hexagonal SrSnSi3O9 (P-6c2), Sb_{Sn} center | DD-RSH-CAM | transition level above valence band (+1/-1) 6.53 eV | transition level below conduction band (+1/-1) 1.77 eV
tetragonal Al2SbAs (P-4m2), Mn_{Al} center | HSE06 (remark: further charges may be stable) | transition level above valence band (0/-1) 0.52 eV | transition level below conduction band (0/-1) 0.86 eV
orthorhombic tantalum(V) nitride, Mo_{Ta} center, at (0, 0.13, 0.56), Wyckoff 8f | r2SCAN with HSE06 band edges | transition level above valence band (+1/0) 1.77 eV | transition level below conduction band (+1/0) 0.46 eV | transition level above valence band (0/-1) 2.00 eV | transition level below conduction band (0/-1) 0.24 eV
monoclinic calcium dihydrogen diphosphate (C2/c), Cl_{O} center, at (0.19, 0.17, 0.17), Wyckoff 8f | DD-RSH-CAM | transition level above valence band (+1/-1) 6.52 eV | transition level below conduction band (+1/-1) 4.17 eV
monoclinic MgBe2S3 (Cc), Be_{i} center | r2SCAN with HSE06 band edges | transition level above valence band (0/-1) 3.71 eV | transition level below conduction band (0/-1) 0.40 eV | transition level above valence band (-1/-2) 4.09 eV | transition level below conduction band (-1/-2) 0.02 eV
orthorhombic Ca2BiVO6 (Cmc2_1), F_{O} center, 8b site (0.15, 0.5, 0.75) | HSE06 (remark: further charges may be stable) | transition level above valence band (+1/0) 3.04 eV | transition level below conduction band (+1/0) 1.16 eV
half-Heusler TmPtSb, V_{Sb} center | r2SCAN with HSE06 band edges (remark: 4f levels left out) | transition level above valence band (+1/0) 0.05 eV | transition level below conduction band (+1/0) 0.57 eV | transition level above valence band (0/-1) 0.35 eV | transition level below conduction band (0/-1) 0.26 eV
corundum (aluminum oxide), C_{Al}-C_{O} | PBE0 (remark: C_Al–C_O(+5) may not be converged; the host may rearrange around C_Al–C_O(+4); the host may rearrange around C_Al–C_O(+5); a level of C_Al–C_O may be missing) | transition level above valence band (+5/+4) 1.61 eV
orthorhombic BaHgSe2 (Pmc2_1), Li_{Hg} center, 2b site (0.5, 0.14, 0.51) | DD-RSH-CAM | transition level above valence band (+1/-1) 0.67 eV | transition level below conduction band (+1/-1) 1.23 eV
monoclinic BaSn2O3 (C2/c), O_{i} center | r2SCAN with HSE06 band edges (remark: further charges may be stable) | transition level above valence band (0/-2) 1.24 eV | transition level below conduction band (0/-2) 0.49 eV
orthorhombic Sr2LaGaO5 (Fmmm), V_{Ga} center | r2SCAN with HSE06 band edges (remark: further charges may be stable) | transition level above valence band (+1/0) 0.66 eV | transition level below conduction band (+1/0) 4.33 eV | transition level above valence band (0/-1) 0.85 eV | transition level below conduction band (0/-1) 4.14 eV | transition level above valence band (-1/-3) 1.61 eV | transition level below conduction band (-1/-3) 3.38 eV
monoclinic HZO (Pc), Ti_{Hf}-Y_{Zr}, ordered alloy | HSE06 | transition level above valence band (0/-1) 0.70 eV | transition level below conduction band (0/-1) 4.88 eV | transition level above valence band (-1/-2) 3.91 eV | transition level below conduction band (-1/-2) 1.68 eV | transition level above valence band (-2/-3) 5.29 eV | transition level below conduction band (-2/-3) 0.29 eV
triclinic HfTi3O8 (P-1), Cr_{Hf} center | r2SCAN with HSE06 band edges | transition level above valence band (+2/+1) 1.00 eV | transition level below conduction band (+2/+1) 3.06 eV | transition level above valence band (+1/0) 1.28 eV | transition level below conduction band (+1/0) 2.77 eV | transition level above valence band (0/-1) 1.94 eV | transition level below conduction band (0/-1) 2.12 eV
orthorhombic Zn2VN3 (Cmc2_1), O_{N} center, 8b site (0.15, 0.18, 0.39) | HSE06 (remark: further charges may be stable) | transition level above valence band (+1/0) 1.76 eV | transition level below conduction band (+1/0) 0.58 eV
cubic scandia (Ia-3), Si_{Sc}-V_{O} | HSE06 | transition level above valence band (+3/+2) 3.71 eV | transition level below conduction band (+3/+2) 1.99 eV | transition level above valence band (+2/+1) 4.11 eV | transition level below conduction band (+2/+1) 1.59 eV | transition level above valence band (+1/-1) 4.76 eV | transition level below conduction band (+1/-1) 0.94 eV
tetragonal yttrium oxytelluride (I4/mmm), O_{Te} center | DD-RSH-CAM | transition level above valence band (+2/0) 0.48 eV | transition level below conduction band (+2/0) 1.45 eV
Zr2Pt2GaSb (I-42d), Ga vacancy | DD-RSH-CAM | transition level above valence band (+1/0) 0.36 eV | transition level below conduction band (+1/0) 0.85 eV | transition level above valence band (0/-1) 0.71 eV | transition level below conduction band (0/-1) 0.51 eV | transition level above valence band (-1/-2) 0.82 eV | transition level below conduction band (-1/-2) 0.40 eV
cubic calcium fluoride, V_{Ca}-H_{i} | HSE06 (remark: the host may rearrange around v_Ca–H_i(+1)) | transition level above valence band (+1/0) 1.17 eV | transition level below conduction band (+1/0) 8.28 eV
orthorhombic La4SiO8 (Pnma), V_{La} center, 4c lattice site at (0.22, 0.25, 0.03) in reduced coordinates | r2SCAN with HSE06 band edges | transition level above valence band (+1/0) 1.02 eV | transition level below conduction band (+1/0) 4.68 eV | transition level above valence band (-2/-3) 1.56 eV | transition level below conduction band (-2/-3) 4.14 eV
monoclinic Hf2TiS6 (C2/m), N_{S} center, Wyck. 4i, x/a = 0.03, y/b = 0, z/c = 0.29 | HSE06 | transition level above valence band (0/-1) 0.00 eV | transition level below conduction band (0/-1) 1.31 eV
cinnabar-type mercuric selenide, La_{Hg} center | HSE06 (remark: further charges may be stable) | transition level above valence band (+1/0) 1.41 eV | transition level below conduction band (+1/0) 0.01 eV
paracelsian-type SrGa2Si2O8, V_{Si} center, site multiplicity 4, Wyckoff letter e, coordinates 0.45 0.7 0.06 | r2SCAN with HSE06 band edges | transition level above valence band (-1/-2) 3.32 eV | transition level below conduction band (-1/-2) 2.65 eV | transition level above valence band (-2/-3) 3.96 eV | transition level below conduction band (-2/-3) 2.01 eV | transition level above valence band (-3/-4) 4.33 eV | transition level below conduction band (-3/-4) 1.63 eV
orthorhombic CuScHfS4 (Imma), N_{S} center, 8h site at (0, 0.01, 0.25) | r2SCAN with HSE06 band edges | transition level above valence band (0/-1) 0.01 eV | transition level below conduction band (0/-1) 0.89 eV
Na2Se3 (Pnma), interstitial H | r2SCAN with HSE06 band edges | transition level above valence band (+1/-1) 0.55 eV | transition level below conduction band (+1/-1) 0.85 eV